Simulation summary

Compound	Case	Theory	Remark	Result
amorphous phase of In-Ga-Zn-O with 3:1:1 cation stoichiometry	In atom (neighbours O at 2.10, 2.18, 2.20 and 2.21 Å; nearest metal In at 3.09 Å; 1.87 Å from the defect) with the most spin in its sphere at an O vacancy (charge +1; the missing O was bonded to 3 In; nearest metals In at 1.9 Å, In at 2.1 Å, In at 2.7 Å, Zn at 3.2 Å and In at 3.6 Å)	LAK on r²SCAN geometries	not checked against measurements; a learned potential made the glass; the isotropic part lacks core polarization; this form is never the stable one in HSE06	isotropic ¹¹⁵In hyperfine coupling 2044 MHz; principal ¹¹⁵In hyperfine value (smallest in size) 1963 MHz; principal ¹¹⁵In hyperfine value (middle in size) 1965 MHz; principal ¹¹⁵In hyperfine value (largest in size) 2204 MHz
gaseous Nb(NtBu)⁻	triplet, anion of: (tert-butylimido)niobium	r²SCAN-D4//ωB97X-D3(BJ)	the singlet is spin-contaminated, so the true gap is probably about twice this	electronic energy of the singlet relative to the triplet 0.21 eV
C + Kr system (two neutral atoms in free space)	zero of energy at infinitely separated atoms, lowest electronic state obtained	scalar-relativistic PBE0	not checked against measurements	interaction energy (0.4 Å apart) 909.8 eV; interaction energy (0.45 Å apart) 658.5 eV; interaction energy (0.5 Å apart) 488.6 eV; interaction energy (0.6 Å apart) 288.0 eV; interaction energy (0.7 Å apart) 180.3 eV; interaction energy (0.8 Å apart) 114.2 eV
RuCp2 adsorbed on bare α-MoO3(010)	not dissociated, surface concentration 0.77E14 cm-2	r²SCAN+rVV10	the gap nearly closes, so it's sensitive to the cell and method	nonlocal dispersion term of the adsorption energy -0.42 eV
aqueous-phase deprotonation reaction [Y(HO2)(H2O)6]²⁺ → [Y(HO2)(OH)(H2O)5]⁺ + H⁺	ligand, in any protonation state: peroxide	ωB97M-V/SMD//B3LYP-D4 with 12 explicit outer waters plus a DLPNO-CCSD(T) correction found without them	the same calculation in ωB97M-V/SMD missed its lab check; the method's mean absolute error on like measurements is 1.9 log units	pKa at 25 °C 5.6
Ti-substituted ZrO2 with the tetragonal P42/nmc structure and an Ti cation fraction of 6.25%	coherent with the (111) plane of the polar phase at +3% biaxial strain, in its own most stable orientation, one SQS supercell (Zr30Ti2O64)	r2SCAN	not checked against measurements; the tetragonal cell is distorted, and is tetragonal only on average	shortest edge of the pseudocubic cell 5.112 Å; middle edge of the pseudocubic cell 5.132 Å; longest edge of the pseudocubic cell 5.303 Å
the reaction NH3* + Cl* → NH2* + HCl* on Si-terminated C49-TiSi2(021) (axes a < c < b)	-	rev-vdW-DF2	this method missed its lab check	activation barrier from the separately adsorbed reactants 1.10 eV
amorphous oxide of In and Ga in the atomic ratio 1:5	Ga atom (bonded to 4 O at 1.80 to 1.89 Å), non-defective cell, melt-quench realization 2	r2SCAN	such values missed their lab check; a learned potential made the glass	quadrupole coupling C_Q of ⁷¹Ga -18.0 MHz; field-gradient asymmetry η 0.45
gas-phase reaction e + TiCl(OH)3 → OH⁺ + TiCl(OH)2 + 2e	-	r²SCAN-D4//ωB97X-D3(BJ)	not checked against measurements	thermochemical threshold energy at 0 K 17.63 eV
w-AlN with 33.3% Sc on the cation sublattice, ordered as complete columns parallel to c	Al32Sc16N48 periodic cell, no epitaxial constraint, relaxed lattice, free of domain walls	LDA	-	elastic constant C11 312 GPa; elastic constant C12 158 GPa; elastic constant C13 139 GPa; elastic constant C33 206 GPa; elastic constant C44 101 GPa
amorphous In-Ga-Zn oxide (In:Ga:Zn = 1:3:6)	Zn atom (bonded to 4 O and 1 H; to 4 O without the defect; 1.96 Å from the defect) at interstitial H (charge -1; as H on metal; nearest metals Ga at 1.6 Å, Zn at 2.0 Å, Zn at 2.1 Å, Zn at 3.2 Å and Zn at 3.3 Å)	r2SCAN	such values missed their lab check; a learned potential made the glass; usually not the lowest form at this charge	quadrupole coupling C_Q of ⁶⁷Zn 20.9 MHz; field-gradient asymmetry η 0.09
CH3CCC(CH3)O adsorbed on the Al/Ni termination of NiAl(110)	-	r²SCAN+rVV10//rev-vdW-DF2	the same calculation in rev-vdW-DF2 missed its lab check on binding energies	harmonic free energy of adsorption at 10 Pa (200 °C) -1.46 eV; harmonic free energy of adsorption at 10 Pa (300 °C) -1.14 eV; harmonic free energy of adsorption at 10 Pa (400 °C) -0.83 eV